SCAN run on monoclinic SnZrS2Se2 (space group Pm) finished: DOS near EF (about ±0.2 eV) = 0.101 states/eV per atom
MACE-MPA-0 (machine-learned potential) run on orthorhombic MnGeO4 (space group Cmmm) finished: incompressibility = 181 GPa